First-principles data

Formula; Space group; System; Theory; Remark; Result
BaMgAu2; R-3m; -; r2SCAN+SOC; -; "mean density of states in a window of roughly ±0.2 eV centred on E_F 0.492 states/eV per atom; average band velocity magnitude at E_F 5.811 10⁵ m/s"
Co2NiCdN; P4/mmm; -; r2SCAN meta-GGA; -; "mean density of states in a window of roughly ±0.2 eV centred on E_F 0.426 states/eV per atom; spin polarisation in the vicinity of the Fermi level -67.46 %; largest on-site spin moment 1.441 Bohr magnetons"
YPdAu4; R3m; -; r2SCAN+SOC; doubtful: the average over energy may be far from the value at the Fermi level itself, and can even change the other way; mean density of states in a window of roughly ±0.2 eV centred on E_F 0.477 states/eV per atom
SrHfIr2Al; I-4m2; -; PBEsol+SOC; -; mean density of states in a window of roughly ±0.2 eV centred on E_F 0.537 states/eV per atom
SnSi7; P3m1; -2.4% uniaxial strain along [1-100]; SCAN; -; mean density of states in a window of roughly ±0.2 eV centred on E_F 0.061 states/eV per atom
Sc6Ga2O; Fm-3m; -; TM; -; mean density of states in a window of roughly ±0.2 eV centred on E_F 1.037 states/eV per atom
PbGe2; I41/amd; in the SnGe2 lattice; optPBE-vdW; -; mean density of states in a window of roughly ±0.2 eV centred on E_F 0.181 states/eV per atom
CuNb2Sb3; P-4m2; +1.5% uniaxial strain along [001]; GGA-PBEsol; -; "mean density of states in a window of roughly ±0.2 eV centred on E_F 0.618 states/eV per atom; total energy per atom referenced to zero strain 2.572 meV per atom; axial stress under uniaxial loading (tensile positive) 2.793 GPa"
Fe3CoB2; Fmm2; -; GGA-PBEsol; -; "mean density of states in a window of roughly ±0.2 eV centred on E_F 0.721 states/eV per atom; spin polarisation in the vicinity of the Fermi level -3.22 %; G_VRH 155.3 GPa; Hill Young's modulus E_H 391.8 GPa; largest on-site spin moment 1.832 Bohr magnetons; ν_H 0.262"
LaNiSn2Ge; I4mm; -; GGA-PBEsol; -; "mean density of states in a window of roughly ±0.2 eV centred on E_F 0.319 states/eV per atom; G_VRH 36.71 GPa; Hill Young's modulus E_H 96.41 GPa; elastic stiffness coefficient c11 132.2 GPa; elastic stiffness coefficient c12 60.80 GPa; elastic stiffness coefficient c13 63.19 GPa"
Ir2PtNiAl2; P4mm; on the lattice of Co2PtNiAl2; GGA-PBEsol; -; mean density of states in a window of roughly ±0.2 eV centred on E_F 0.646 states/eV per atom
MoIr; P4/mmm; -; WC; -; "mean density of states in a window of roughly ±0.2 eV centred on E_F 0.529 states/eV per atom; average band velocity magnitude at E_F 7.205 10⁵ m/s"
purple plague (AuAl2); Fm-3m; -1.5% biaxial strain in the (111) plane; HSE06 hybrid DFT; -; "mean density of states in a window of roughly ±0.2 eV centred on E_F 0.263 states/eV per atom; average band velocity magnitude at E_F 12.09 10⁵ m/s; total energy per atom referenced to zero strain 3.322 meV per atom; average of the two in-plane principal stresses (tension taken as positive) -2.236 GPa"
CaIr2BP; I4mm; -; optB86b-vdW; -; mean density of states in a window of roughly ±0.2 eV centred on E_F 0.269 states/eV per atom
Ba2IrCu; R3m; at p = 1 GPa; r2SCAN+D3(BJ); -; "mean density of states in a window of roughly ±0.2 eV centred on E_F 0.421 states/eV per atom; average band velocity magnitude at E_F 2.916 10⁵ m/s"
TiRuGe; P63/mmc; -; SCAN+rVV10; doubtful; mean density of states in a window of roughly ±0.2 eV centred on E_F 0.558 states/eV per atom
VRh; P4/mmm; on the lattice of VPt; r2SCAN meta-GGA; -; "mean density of states in a window of roughly ±0.2 eV centred on E_F 1.159 states/eV per atom; average band velocity magnitude at E_F 4.466 10⁵ m/s; largest on-site spin moment 0.048 Bohr magnetons"
HfRu2As2; I4/mmm; on the lattice of HfRu2P2; HSE06 hybrid DFT; -; mean density of states in a window of roughly ±0.2 eV centred on E_F 0.271 states/eV per atom
CaAuBi; P63mc; -; HSE06 hybrid DFT; -; mean density of states in a window of roughly ±0.2 eV centred on E_F 0.040 states/eV per atom
Fe2Pd4CuPt; Cmmm; -; PBEsol+SOC; -; "mean density of states in a window of roughly ±0.2 eV centred on E_F 0.695 states/eV per atom; largest on-site spin moment 3.204 Bohr magnetons; magnitude of the largest atomic orbital magnetic moment 0.097 Bohr magnetons"
PtAuAl2; Fm-3m; -; AM05; -; "mean density of states in a window of roughly ±0.2 eV centred on E_F 0.254 states/eV per atom; average band velocity magnitude at E_F 11.23 10⁵ m/s"
3R-NbSe2; -; [11-20] axis strained uniaxially by -1.5%; r2SCAN+D3(BJ); -; "mean density of states in a window of roughly ±0.2 eV centred on E_F 0.896 states/eV per atom; average band velocity magnitude at E_F 2.395 10⁵ m/s; total energy per atom referenced to zero strain 2.155 meV per atom; axial stress under uniaxial loading (tensile positive) -2.147 GPa"
MnCoRuSn; Pmmm; -; GGA-PBEsol; -; "mean density of states in a window of roughly ±0.2 eV centred on E_F 0.578 states/eV per atom; average band velocity magnitude at E_F 2.076 10⁵ m/s; spin polarisation in the vicinity of the Fermi level 75.02 %; G_VRH 89.89 GPa; Hill Young's modulus E_H 234.8 GPa; largest on-site spin moment 3.300 Bohr magnetons"
ZnCu2SnTe3Se; Cm; -; r2SCAN meta-GGA; -; mean density of states in a window of roughly ±0.2 eV centred on E_F 0.053 states/eV per atom